Crystal  Space group  Case  Functional  Average nearest-neighbor distance [angstrom]  Average distance from the Y site to its first coordination shell [angstrom]
Y<sub>4</sub>CuAg<sub>2</sub>In  R-3m, rhombohedral  on the lattice of La4CuAg2In  DFT (r2SCAN)  3.176  3.416